Within r²SCAN+rVV10, benzotriazole adsorbed on α-cristobalite SiO2(101) with 2.4 OSiMe3 and 2.4 OH per nm² (coverage 0.61 per nm², intact) (remark: not checked against measurements; distant slab atoms move, so it may depend on the cell's size; one of several forms of this termination) is found to have an E<sub>ads</sub> (negative for stable adsorption) of -1.04 eV.
Within r²SCAN+rVV10, MoO<sub>2</sub>Cl<sub>2</sub>(ads) on clean Cu(111) (not dissociated, surface concentration 1.14E14 cm-2) (remark: this method missed its lab check; partly dissociated, with a bond stretched by over 18%; at best metastable, as a reacted form is lower in r2SCAN+rVV10) is found to have an E<sub>ads</sub> (negative for stable adsorption) of -1.47 eV.
Al(CH<sub>3</sub>)<sub>3</sub>* on Al-precovered Ru(0001), 13.8 Al nm⁻² (surface cell area 1.02 nm²) was studied in rev-vdW-DF2 (remark: this method missed its lab check on clean surfaces; an adsorbed state may be short-lived), where its adsorption energy (negative values indicate binding) equals -0.57 eV.
Ta(NtBu)(NEt2)3 adsorbed on fluorinated monoclinic HfO2(-111), with 18.3 F per nm² (not dissociated, surface concentration 0.57E14 cm-2) was studied in RPBE-D3//r²SCAN+rVV10 (remark: not checked against measurements; the surface is metastable, as it has a lower form; a bond of the surface opens), where its E<sub>ads</sub> (negative for stable adsorption) equals -1.92 eV.
SiH3CH2CHCH2 adsorbed on Si-terminated PtSi(011) (axes b < a < c) was studied in r²SCAN+rVV10//rev-vdW-DF2 (remark: the same calculation in rev-vdW-DF2 missed its lab check), where its adsorption energy (negative values indicate binding) equals -2.04 eV and its formation energy referenced to gas-phase CH<sub>4</sub>, SiH<sub>4</sub> and H<sub>2</sub> equals 1.37 eV.
Within rev-vdW-DF2//r²SCAN+rVV10, BF<sub>3</sub>(ads) on surface-fluorinated wurtzite-structure ZnO(10-10) with 11.9 F per 100 Å² (not dissociated, surface concentration 0.75E14 cm-2) (remark: not checked against measurements; the surface is metastable, as it has a lower form) is found to have an E<sub>ads</sub> (negative for stable adsorption) of -0.78 eV.
TaI5 adsorbed on hydroxylated α-Al2O3(0001), with 15.3 bridging OH per nm² (coverage 0.73 per nm², intact) was studied in RPBE-D3//r²SCAN+rVV10 (remark: not checked against measurements; a bond of the surface opens), where its E<sub>ads</sub> (negative for stable adsorption) equals -1.54 eV.
Within RPBE-D3//r²SCAN+rVV10, EtSH adsorbed on chlorinated rutile TiO2(110), with 2.6 terminal Cl and 2.6 bridging Cl per nm² (not dissociated, surface concentration 0.87E14 cm-2) (remark: not checked against measurements; depends on the slab's thickness) is found to have an E<sub>ads</sub> (negative for stable adsorption) of -1.11 eV.
MeSH adsorbed on Mo(110), with half a layer of O in threefold hollows (2×1) (not dissociated, surface concentration 0.89E14 cm-2) was studied in RPBE (remark: not checked against measurements; at best metastable, as a reacted form is lower in r2SCAN+rVV10), where its E<sub>ads</sub> (negative for stable adsorption) equals -0.30 eV.
Within HSE06-D3//r²SCAN+rVV10, Zr(NMe2)4 adsorbed on Si(110), with one H on each top Si atom (coverage 0.80 per nm², intact) (remark: not checked against measurements) is found to have an E<sub>ads</sub> (negative for stable adsorption) of -0.72 eV.
β-phase Si<sub>3</sub>N<sub>4</sub>(0001) with 6.0 NH<sub>2</sub> and 6.0 NH per square nanometre and SO<sub>2</sub> adsorbed on it (not dissociated, surface concentration 0.67E14 cm-2) was studied in RPBE-D3//r²SCAN+rVV10 (remark: not checked against measurements), where its E<sub>ads</sub> (negative for stable adsorption) equals -0.66 eV.
Within HSE06-D3//r²SCAN+rVV10, SiMe3Cl adsorbed on AlN(0001), with NH2 on three in four of the top Al atoms and NH3 on the rest (coverage 1.00 per nm², intact) (remark: not checked against measurements; the slab has an unscreened polarization field) is found to have an E<sub>ads</sub> (negative for stable adsorption) of -0.47 eV.
Within rev-vdW-DF2, SiH2(NMe2)2 adsorbed on bare CoSi2(111), ending in a Si-Co-Si trilayer (not dissociated, surface concentration 0.91E14 cm-2) (remark: not checked against measurements; partly dissociated, with a bond stretched by over 18%) is found to have an E<sub>ads</sub> (negative for stable adsorption) of -2.09 eV.
N<sub>2</sub> on Si-terminated hexagonal MoSi<sub>2</sub>(10-11) was studied in r²SCAN+rVV10//rev-vdW-DF2 (remark: the same calculation in rev-vdW-DF2 missed its lab check; the surface itself rearranges), where its adsorption energy (negative values indicate binding) equals -0.19 eV and its formation energy w.r.t. NH<sub>3</sub>(g) + H<sub>2</sub>(g) equals 1.80 eV.
Within rev-vdW-DF2, CF<sub>3</sub>COOH adsorbed on TiN(111) with a full monolayer of O at the next N lattice sites and 1/3 ML H bonded to the O (not dissociated, surface concentration 1.08E14 cm-2) (remark: not checked against measurements; an idealized termination) is found to have an E<sub>ads</sub> (negative for stable adsorption) of -0.96 eV.
Within RPBE//rev-vdW-DF2, Rh(acac)(cod) adsorbed on Rh(111) (acac: acetylacetonate, cod: 1,5-cyclooctadiene) (remark: the same calculation in rev-vdW-DF2 missed its lab check) is found to have an adsorption energy (negative values indicate binding) of 0.50 eV and a formation energy referenced to solid Rh and gas-phase CH<sub>4</sub>, H<sub>2</sub>O and H<sub>2</sub> of 16.17 eV.
Within HSE06-D3//r²SCAN+rVV10, HCl on Ge(111) terminated by one H atom per surface Ge atom (not dissociated, surface concentration 0.80E14 cm-2) (remark: not checked against measurements) is found to have an E<sub>ads</sub> (negative for stable adsorption) of -0.18 eV.
Within RPBE//rev-vdW-DF2, CH3C(CH2)OH adsorbed on Ru/Si-terminated CsCl-type RuSi(110) (remark: the same calculation in rev-vdW-DF2 missed its lab check) is found to have an adsorption energy (negative values indicate binding) of 0.00 eV and a formation energy referenced to gas-phase CH<sub>4</sub>, H<sub>2</sub>O and H<sub>2</sub> of 3.72 eV.